First-principles data

Compound	Space group	Case	Method	Remark	Conduction band minimum below the vacuum level [eV]	experiment
CsHSe	-	thin (100)-oriented layer, about 10 Å thick, orientation given in the ordered crystal's axes, with rubidium in place of the outermost cesium	PBEsol	-	1.73	-
Ce2N2Se	P-3m1	(11-20) surface, 3.9 Å film	TASK	-	2.67	-
Pb$_2$Sn$_2$S$_3$Se	P4mm	(110) surface, 14.7 Å thick	PBEsol	-	3.69	-
A-type Y$_2$O$_3$	-	(10-11) surface, 16.6 Å thick	HSE06	-	1.08	Y2O3 (Ia-3): electron affinity 1.84 eV
CsRbHOCl	Cm	(010) surface, 6.5 Å thick	r2SCAN+D4	-	1.40	-
3R-WS$_2$	R3m	two-dimensional (2D) nanosheet, 1-layer	rev-vdW-DF2	-	4.04	-
orthorhombic LiInS$_2$	-	(100) surface, 3.4 Å thick	PBEsol	-	3.76	-
VNICl$_3$	-	two-dimensional (2D) nanosheet	LAK	-	5.44	-
BaNiO2	-	(100) film, about 14 Å thick	r2SCAN	-	2.96	-
Cd5SSeTe3	No. 160	(11-20)-oriented surface, 6.7 Å film	HSE06	-	3.66	-
GaAl$_2$PSb$_2$	Imm2	(100) surface, 6.3 Å thick	HSE06	-	4.76	-
PtNiS4	P2/m	sheet, 1 layer	LDA	-	5.64	-
CaAg$_2$S$_2$	P-3m1	(11-20) surface, 8.3 Å thick	PBEsol	-	3.67	-
Ga$_2$SeS	P2/m	two-dimensional (2D) nanosheet, number of layers: 2	r2SCAN+D4	-	3.72	-
CsHg$_2$GaSe$_4$	I222	(001) surface, 4.6 Å thick	SG4	-	3.06	-
InGeO3	P-31m	(10-10) surface, 13.9 Å film	LDA	-	4.72	-
CsBH$_4$	F-43m	(001) surface, 14.4 Å thick	r2SCAN	-	0.74	-
Ge2SeTe	Cm	(010) surface, 6.1 Å film	r2SCAN	-	4.29	-
Rb$_2$NaIrBr$_6$	P-3m1	(10-10) surface, 19.1 Å thick	PBEsol	-	3.08	-
BeZnS$_2$	Pna2$_1$	(100) surface, 12.4 Å thick	r2SCAN+D3(BJ)	-	2.76	-
HgZn4S3Te2	R3m	(11-20) surface, 6.1 Å film	PBEsol+D3(BJ)	-	3.49	-
Na$_2$LiCoH$_6$	P-3m1	(11-20) surface, 10.0 Å thick	LDA	-	2.99	-
CuAsSe$_2$	Pna2$_1$	(100) surface, 11.4 Å thick	LDA	doubtful: the cell's symmetry or starting geometry may have kept it from a lower structure	4.58	-
SrO$_2$	Immm	(100) surface, 6.3 Å thick	r2SCAN+D3(BJ)-ATM	-	1.23	-